Formula & Symmetry & Case & Theory & Remark & Result \\
\hline
magnesium mercury sulfide Mg$_{3}$HgS$_{4}$ & #215 & +3% (110) biaxial strain & PBEsol+D4 & - & volume per atom 23.5 Å^3/atom \\
intermetallic W$_{2}$RuAl$_{3}$ & #194 & - & MACE-MPA-0 (machine-learned potential) & without LO-TO splitting & top zone-centre optical mode 461 cm⁻¹ \\
intermetallic YPdAu$_{4}$ & #216 & - & PET-MAD-S 1.6 (machine-learned potential) & - & polycrystalline shear modulus in the Voigt-Reuss-Hill approximation 38.18 GPa; Young's modulus (Voigt–Reuss–Hill average) 104.4 GPa; c$_{11}$ 173.8 GPa; c$_{12}$ 110.4 GPa; c$_{44}$ 43.24 GPa; ν (Hill average) 0.368 \\
NbSiBi & P4/nmm & - & r2SCAN+SOC & - & formation energy -0.20 eV atom⁻¹ \\